Formula  Case  Functional  Remark  Result
amorphous Si3N4 film surface with NH2 and NH site densities of 4.3 and 4.3 nm⁻², respectively  RuO4 adsorbed on a full inhibitor layer of octylphosphonic acid (bound by OctPO3H2 + NH2* → PC8H18O3* + NH3; 4.3 per nm²), less one molecule per cell,, surface cell area 1.16 nm²  transition-state theory on HSE06-D3(BJ)//r²SCAN+rVV10  not checked against measurements; one patch of a glass that a learned potential made; the reference layer relaxed to a lower form; the slab has a lower form; with estimated vibrations  Arrhenius activation energy of molecular desorption (250 °C) 0.26 eV; log10 of the rate constant of molecular desorption in s⁻¹ (150 °C) 12.3; log10 of the rate constant of molecular desorption in s⁻¹ (250 °C) 12.9
non-crystalline SiO2 with 4.1 surface OH groups per square nanometer  bis(ethylcyclopentadienyl)ruthenium adsorbed on a full inhibitor layer of (3-aminopropyl)triethoxysilane (bound by APTES + H* → SiC7H18NO2* + C2H6O; 1.4 per nm²), surface cell area 1.45 nm²  transition-state theory on r²SCAN+rVV10  not checked against measurements; one patch of a glass that a learned potential made; the slab has a lower form; with estimated vibrations  Arrhenius activation energy of molecular desorption (250 °C) 0.76 eV; log10 of the prefactor of molecular desorption in s⁻¹ (250 °C) 18.2; log10 of the rate constant of molecular desorption in s⁻¹ (150 °C) 9.1; log10 of the rate constant of molecular desorption in s⁻¹ (250 °C) 10.9; log10 of the rate constant of molecular desorption in s⁻¹ (350 °C) 12.1
clean a-Al2O3 surface  HfCl4 adsorbed, surface cell area 1.11 nm²  transition-state theory on rev-vdW-DF2//r²SCAN+rVV10  this method missed its lab check on desorption; one patch of a glass that a learned potential made  Arrhenius activation energy of molecular desorption (250 °C) 2.62 eV; log10 of the rate constant of molecular desorption in s⁻¹ (150 °C) -13.5; log10 of the rate constant of molecular desorption in s⁻¹ (250 °C) -7.5; log10 of the rate constant of molecular desorption in s⁻¹ (350 °C) -3.5; log10 of the rate constant of molecular desorption in s⁻¹ (450 °C) -0.6
bare WC(0001), ending in W  bis(ethylcyclopentadienyl)ruthenium adsorbed on a full inhibitor layer of aniline (bound by aniline → C6H6N* + ½ H2; 3.4 per nm²), 0.88 nm² cell  transition-state theory on optB88-vdW//r²SCAN+rVV10  not checked against measurements; crowded by its periodic images; with estimated vibrations  Arrhenius activation energy of molecular desorption (250 °C) 1.17 eV; log10 of the rate constant of molecular desorption in s⁻¹ (150 °C) 4.2; log10 of the rate constant of molecular desorption in s⁻¹ (250 °C) 6.9; log10 of the rate constant of molecular desorption in s⁻¹ (350 °C) 8.7